DFT results

ScZr7C8 (space group Fm-3m)
functional: r²SCAN
shear elastic modulus: 158 GPa
Young's modulus: 383 GPa

Li3Sb(OH)6Cl2(01-15) surface (space group R-3m)
functional: r²SCAN+rVV10
γ_surf: 0.41 J m-2

wurtz-stannite Ag2CdGeS4
functional: r²SCAN+rVV10
atomic volume: 22.6 Å3/atom

Ru2Re3O12 (space group Cmm2)
functional: r²SCAN
shear elastic modulus: 97 GPa
Young's modulus: 252 GPa

Tm2Ru3Ge5 (space group Ibam)
functional: r²SCAN
incompressibility: 153 GPa

WReCo2B2 (space group Pmn21)
functional: r²SCAN
incompressibility: 365 GPa

ScAl3F12 (space group R-3c)
functional: r²SCAN
shear elastic modulus: 49 GPa
Young's modulus: 98 GPa

K3NaMg6Sn2O12 (space group C2/m)
functional: r²SCAN+rVV10
magnetization M: 0.00 μ_B/atom